Computed values

Compound	Case	Functional	Remark	Isotropic ⁷³Ge hyperfine coupling a [MHz]	Axial ⁷³Ge hyperfine coupling b (A∥ = a + 2b) [MHz]
diamond-cubic germanium	substitutional S adjacent to a lattice vacancy, at the measured lattice, charge -1, spin 1/2, about Cs symmetry, nucleus: Ge with 3 Ge at 2.48 to 2.53 Å, with the most spin, mean of 2 alike	DD-PBE0 on HSE06 geometries	probably depends on the cell's size; sensitive to the k-mesh; the isotropic part lacks core polarization	-148	-5.19